DFT results

With PBE0-D3(BJ)/SMD//B3LYP-D4 with no outer waters, we obtain for the aqueous conversion of [La(NH3)(H2O)7]³⁺ (square antiprismatic, singlet) to [La(NH3)(H2O)8]³⁺ (tricapped trigonal prismatic, singlet) (atom balance closed with H2O(liq)) (remark: not checked against measurements) a standard Gibbs energy change at 25 °C of 7.4 kJ/mol. With ωB97M-V//ωB97X-D3(BJ), we obtain for gaseous SeF3 (name: selenium trifluoride) an adiabatic electron affinity of 3.19 eV. With PBEsol on r²SCAN geometries, we obtain for the (0001) intrinsic stacking fault with ...ABABCACA... stacking in gallium nitride (GaN) (space group P6$_3$mc) (short repeat cell) (remark: the same calculation in r2SCAN missed its lab check on alloys) a fault energy of 42.5 mJ/m². Calculations on Cu(100) under 3% of biaxial tension with RPBE yield a work function of 4.27 eV. With transition-state theory on rev-vdW-DF2//r²SCAN+rVV10, we obtain for the reaction Ru(C6H6)(chd·H)* + H2 → RuH(C6H6)(chd·H)* + H* (with that H on an atom that held the fragment) on amorphous Si3N4 with 4.3 NH2 and 4.3 NH per nm², carrying the product of N-H* + Ru(C6H6)(chd) → N-Ru(C6H6)(chd·H)* (1.16 nm² slab cell, gas phase at 10 Pa) (remark: not checked against measurements; a lower path may exist; its edge-sharing tetrahedra may be unusually reactive; one patch of a glass that a learned potential made; the precursor's own reaction is doubtful; the slab has a lower form; with estimated vibrations) a log10 of the rate constant of the reaction from the adsorbed state in s⁻¹ (250 °C) of 7.4. Calculations on Ga on Si's site next to a vacancy of Si in diamond cubic Si (space group Fd-3m) (charge 0, spin 1/2, about Cs symmetry, nucleus: Si with 4 Si at 2.36 Å, 5.91 Å from the atom with the most spin, mean of 2 alike) with DFT-HSE06 (remark: the isotropic part lacks core polarization) yield a principal ²⁹Si hyperfine value (smallest in size) of -8.93 MHz, a principal ²⁹Si hyperfine value (middle in size) of -9.32 MHz and a principal ²⁹Si hyperfine value (largest in size) of -15.0 MHz. Calculations on Nb on Al's site in α-Al2O3 (space group R-3c) (charge +2, no free-carrier scattering, 1e20 defects/cm³) with PBEsol (partly with r²SCAN force constants) + T-matrix and Boltzmann transport (remark: the same calculation in r2SCAN missed its lab check on dopants that give free carriers; the defect's scattering is probably a little low) yield a mean phonon-defect scattering rate from the force-constant change alone (2 THz) of 0.57 ns⁻¹, a mean phonon-defect scattering rate from the force-constant change alone (3 THz) of 3.3 ns⁻¹, a mean phonon-defect scattering rate from the force-constant change alone (4 THz) of 13 ns⁻¹, a mean phonon-defect scattering rate from the force-constant change alone (6 THz) of 180 ns⁻¹, a mean phonon-defect scattering rate from the force-constant change alone (8 THz) of 150 ns⁻¹ and a mean phonon-defect scattering rate from the force-constant change alone (12 THz) of 170 ns⁻¹. With DFT-PBEsol, we obtain for randomly placed Cu atoms on Al sites in IrAl (space group Pm-3m) (6.1 per 100 lattice sites, or 12% of the Al sites) a root-mean-square displacement of the atoms from their lattice sites of 0.03 Å and a largest principal strain against the perfect crystal at equal volume (in any cell, uncertain by up to 2 points) of 0.1 %. With HSE06 + Boltzmann transport with a constant relaxation time, we obtain for delta-Ni2Al3 (space group P-3m1) (r2SCAN structure) (remark: the same calculation in r2SCAN missed its lab check on Hall coefficients for a constant mean free path) an ordinary weak-field Hall coefficient at 295 K (negative if electron-like) (field along a) of 2.50 ×10⁻¹⁰ m³/C, an ordinary weak-field Hall coefficient at 295 K (negative if electron-like) (field along c) of 3.61 ×10⁻¹⁰ m³/C and an ordinary weak-field Hall coefficient at 295 K (negative if electron-like) (averaged over directions) of 2.87 ×10⁻¹⁰ m³/C. With r²SCAN + harmonic transition-state theory, we obtain for a C₃-back-bonded Si dangling bond near the polar-face interfaces of nitrided SiO$_2$ with 4H-SiC (0.7 Å into the 4H-SiC from interface 1, the Si face, (0001), of 4H-SiC against nitrided SiO2, total charge +1, reaction: Si-H + H in a bond of the channel → bare Si + H2) (remark: one path at one site in one model; the bonds that change differ from those named; only H's modes are counted; no tunnelling; the same calculation in HSE06 missed its lab check) a kinetic isotope effect on the forward rate, hydrogen over deuterium (at 125 °C) of 2.6, a kinetic isotope effect on the forward rate, hydrogen over deuterium (at 400 °C) of 1.9, a kinetic isotope effect on the reverse rate, hydrogen over deuterium (at 125 °C) of 1.8 and a kinetic isotope effect on the reverse rate, hydrogen over deuterium (at 400 °C) of 1.8. Calculations on the gas-phase ion-pair formation e⁻ + ZrCl(OMe) → ZrCl⁺ + OCH3⁻ + e⁻ with PBE0-D3(BJ)//ωB97X-D3(BJ) (remark: not checked against measurements; a ground state's spin is unsure) yield a thermochemical threshold energy at 0 K of 10.27 eV. With optB88-vdW//rev-vdW-DF2, we obtain for adsorbed CHCHCHCHCH on Co/Si-terminated CoSi(100) (remark: the same calculation in rev-vdW-DF2 missed its lab check) a formation energy (against CH4(g) and H2(g)) of 5.03 eV. With r²SCAN-D4//ωB97X-D3(BJ), we obtain for gaseous VBr2⁻ (quintet, anion of: vanadium dibromide) an electronic energy of the triplet relative to the quintet of 0.60 eV. Calculations on an O atom (bonded to 2 In and 1 Ga at 1.86 to 2.13 Å) in amorphous indium gallium zinc oxide with an atomic ratio of In:Ga:Zn = 2:1:1 (melt-quench model no. 5, without defects) with LAK on r²SCAN geometries (remark: such values missed their lab check; a learned potential made the glass) yield a quadrupole coupling C_Q of ¹⁷O of 4.87 MHz. Calculations on Zr on Al's site in wurtzite AlN (space group P63mc) (charge +1, atom: N with 4 Al at 1.91 to 1.96 Å and 1 Zr at 2.91 Å, 2.9 Å from the defect) with r²SCAN ΔSCF (remark: such values missed their lab check) yield a core-level N 1s binding-energy shift (relative to the perfect crystal) of 0.79 eV, an initial-state part of the N 1s shift (relative to the perfect crystal) of 0.93 eV and a final-state (screening) part of the N 1s shift (relative to the perfect crystal) of -0.14 eV. Calculations on the vacancy-mediated Si self-diffusion jump in Rh$_2$Si (space group Pnma) (migration path of 3.46 Å, initial-to-final site vector (-0.5, 0, -0.29) in crystal coordinates) with LAK + a wind-force scattering model (remark: the same calculation in r2SCAN missed its lab check; its sign is often wrong in transition metals) yield an electron-wind coefficient K, the wind's effective charge times the resistivity (negative if pushed along the electron flow) (current along the jump) of 151 μΩ cm. With r²SCAN+rVV10, we obtain for a C atom (in a molecule with no bond to the surface; bonded to H and 2 N; C-N 1.32 to 1.36 Å) of intact adsorbed 1,2,4-triazole on am-SiO$_2$ with a surface concentration of 4.1 Si-CH$_3$ moieties per nm² (surface coverage 0.69 nm⁻²) (remark: one small patch, and a learned potential made the glass) a bond length C-H of 1.08 Å and a height above the adsorbate-free surface's top heavy atom of -2.2 Å. Calculations on a free pair of neutral scandium and mercury atoms (scandium projectile, mercury target at rest, energies in the laboratory system, classical scattering by the repulsive branch of the lowest state identified) with scalar-relativistic r²SCAN (remark: not checked against measurements) yield a nuclear stopping cross section (at 122 eV) of 169 eV Å², a nuclear stopping cross section (at 367 eV) of 314 eV Å², a nuclear stopping cross section (at 1224 eV) of 579 eV Å² and a nuclear stopping cross section (at 3672 eV) of 921 eV Å². With CCSD(T)//ωB97X-D3(BJ), we obtain for the gas-phase dissociative ionization e⁻ + AsH2(OtBu) → AsH2 + OtBu⁺ (rearranged) + 2 e⁻ (remark: not checked against measurements) a thermochemical threshold energy at 0 K of 8.79 eV. Calculations on a Ga atom (with a share of the trapped electrons; neighbours O at 1.87, 1.89 and 1.94 Å; nearest metal In at 2.95 Å; 1.7 Å from the defect) at an O vacancy (charge 0; the missing O was bonded to 1 In, 1 Ga and 1 Zn; nearest metals In at 1.7 Å, Ga at 1.7 Å, Zn at 2.4 Å, Ga at 3.0 Å and Zn at 3.7 Å) in low-density amorphous structure of InGaZnO$_4$ at 4.75 grams per cubic centimetre with DFT-r2SCAN (remark: such values missed their lab check; a learned potential made the glass) yield a quadrupole coupling C_Q of ⁷¹Ga of 16.2 MHz and a field-gradient asymmetry η of 0.69. With DFT-PBEsol, we obtain for half-Heusler ZnNiSb (structure optimized with r2SCAN) a product ρλ of resistivity and mean free path (constant mean free path) of 9.88 ×10⁻¹⁶ Ω m². With ωB97M-V/SMD//B3LYP-D4, we obtain for the second transition state in the aqueous oxidation of the Si-H bond of Si(GeH3)2(OH)-H (a cluster model of SiGe) by peracetic acid (3 further explicit waters, etchant at 1 mol/L, multistep oxidation; at this point: 2 H transfers) a Si-H Wiberg bond order (bond to the leaving group) of 0.87, an intrinsic atomic orbital charge on the central Si of 0.79 e and an intrinsic atomic orbital charge on the leaving H of -0.17 e. Calculations on bis(dimethylamino)dimethylsilane adsorbed on pristine Ru(0001) (1.01 nm² slab cell, gas phase at 10 Pa) with transition-state theory on r²SCAN+rVV10 yield a log10 of the equilibrium fractional coverage by the intact molecule, ignoring reactions (250 °C) of 0.0. Calculations on Pd$_3$LaS$_4$ (space group Pm$\bar{3}$n) (structure optimized with r2SCAN) with DFT-r2SCAN yield a ballistic conductance per area (across the (001) plane) of 0.236 ×10¹⁵ S/m², a ballistic conductance per area (across the (110) plane) of 0.262 ×10¹⁵ S/m² and a ballistic conductance per area (across the (111) plane) of 0.276 ×10¹⁵ S/m². Calculations on the aqueous equilibrium [Cu(H2O)6]²⁺ + C3H5O3⁻ ⇌ [Cu(C3H5O3)(H2O)4]⁺ + 2 H2O (ligand, in any protonation state: L-lactate) with r²SCAN-D4/SMD//B3LYP-D4 with 12 explicit outer waters (remark: the same calculation in ωB97M-V/SMD missed its lab check; the method's mean absolute error on like measurements is 1.9 log units) yield a log10 of the binding constant at 25 °C of 4.9. Calculations on aqueous-phase Si–O hydrolysis of Si(OH)$_3$-OGe(OH)$_3$, a cluster mimicking the oxide on SiGe, with H$_3$O⁺ as the acid (1 M etchant, 3 more waters treated explicitly, associative channel) with ωB97M-V/C-PCM//B3LYP-D4 (remark: this method missed its lab check; probably too high, as the hydronium must stay beside the bond) yield a Gibbs energy of the reactant complex relative to the separated reactants (25 °C) of 30.9 kJ/mol, a Gibbs energy of the first transition state relative to the separated reactants (Si-O forms and H transfer, 25 °C) of 82.7 kJ/mol, a Gibbs energy of the first intermediate relative to the separated reactants (adduct, 25 °C) of 78.9 kJ/mol, a Gibbs energy of the second intermediate relative to the separated reactants (adduct, 25 °C) of 92.3 kJ/mol and a Gibbs energy of the product complex relative to the separated reactants (25 °C) of 49.2 kJ/mol. With r²SCAN with semicore states, we obtain for an O atom (bonded to 2 In and 2 Zn at 1.90 to 2.38 Å) in amorphous In-Ga-Zn oxide (In:Ga:Zn = 3:1:1) (defect-free, quenched sample 1) (remark: such values missed their lab check; a learned potential made the glass) a quadrupole coupling C_Q of ¹⁷O of 2.36 MHz. With r²SCAN+rVV10, we obtain for C$_2$H$_4$ adsorbate on a substrate-free MoS$_2$ monolayer (undissociated, 0.72 molecules/nm²) a shortest nonbonded distance from adsorbate C to surface S of 3.49 Å, a largest change in C-C bond length on adsorption of 0.001 Å and a largest change in C-H bond length on adsorption of 0.001 Å. Calculations on gaseous Si(CF3)Cl2⁺ (singlet, cation of: dichloro(trifluoromethyl)silicon) with ωB97X-D3(BJ) yield a zero-point energy of 0.505 eV, a lowest harmonic wavenumber of 6 cm-1 and a highest harmonic wavenumber of 1247 cm-1. Calculations on the gas-phase dissociation Al(acac)2 → Al(acac) + acac (acac: acetylacetonato) with B2GP-PLYP-D3(BJ)//ωB97X-D3(BJ) (remark: not checked against measurements) yield a bond dissociation energy at 0 K of 4.80 eV. With rev-vdW-DF2//r²SCAN+rVV10, we obtain for the reaction HCl(g) → HCl(surface, split or whole) on initially bare amorphous HfO2, after adsorbing 0.8 HCl per nm² (1.20 nm² cell) (remark: not checked against measurements; one patch of a glass that a learned potential made) a mean reaction energy (from zero up to this coverage) of -2.42 eV. Calculations on a freestanding 0.62-nm-thick (100)-oriented thin film of silver (Ag) (space group Fm$\bar{3}$m) (3-monolayer film, J ∥ [011], 300 K) with PBEsol + non-self-consistent spin-orbit coupling on rescaled r²SCAN geometries (remark: not checked against measurements) yield a ballistic conductance per width of 7.62 G₀/nm, a ballistic conductance per cross-sectional area of 0.971 ×10¹⁵ S/m², a ratio to the bulk's ballistic conductance per area of 1.05 and a ratio to the bulk's conductivity (at the same constant relaxation time) of 0.950.